crystal	space group	case	theory	remark	result
Lu₂Sn₂O₇(110) on top of PbS(110)	-	-	r2SCAN+rVV10 with HSE06 band edges	this method missed its lab check	conduction offset (film less substrate) 1.53 eV
ZnRh₂O₄ spinel	-	Cl(O) defect, under the most favorable growth conditions for the defect	r2SCAN with HSE06 band edges	-	formation energy with Fermi level at valence band top (charge +1) 0.56 eV
KAuS₂	P4/mbm, No. 127	-	r2SCAN+rVV10	-	quadrupole coupling size (Au) 307 MHz; highest NQR line (Au) 159 MHz
LiAuSe	Fddd, No. 70	-	r²SCAN	-	field gradient Vzz (Au) -44.1 ×10²¹ V/m²; field gradient's asymmetry (Au) 0.20
SmPdHg	P6̄2m, No. 189	-	r²SCAN	-	field gradient Vzz (Hg) 6.05 ×10²¹ V/m²; field gradient's asymmetry (Hg) 0.59; quadrupole coupling size (Hg) 56.6 MHz; highest NQR line (Hg) 29.9 MHz
Cu2CdGeTe2Se2	Fmm2	-	r2SCAN+rVV10	-	rms displacement at 298 K (Se, a) 0.107 Å; rms displacement at 298 K (Se, b) 0.111 Å; rms displacement at 298 K (Se, c) 0.110 Å
Gd₂SnRuO₇	Fd3̄m, No. 227	chemically disordered alloy	r²SCAN	-	net spin moment 0.00 μB/atom
Cs₂Pa₃IrO₁₂	C2/m, No. 12	-	r²SCAN	-	field gradient Vzz (Ir) -14.8 ×10²¹ V/m²; field gradient's asymmetry (Ir) 0.05; quadrupole coupling size (Ir) 291 MHz; highest NQR line (Ir) 146 MHz
MnRu₂	Cmcm, No. 63	-	r2SCAN+SOC	-	magnetic anisotropy constant 0.49 MJ/m³; magnetic anisotropy energy 0.12 meV per magnetic atom
VTe	P4/nmm, No. 129	-	HSE06	-	computed band gap 0.64 eV
LaScTeO₆	P3̄1c, No. 163	-	r²SCAN	-	electron polaron mass 2.1 m_e
Rb₃Ce₃USe₈	R3̄m, No. 166	-	r2SCAN+rVV10	-	mean Bader basin volume (Rb) 29.4 Å³; mean Bader basin volume (Ce) 21.6 Å³; mean Bader basin volume (U) 21.1 Å³; mean Bader basin volume (Se) 40.4 Å³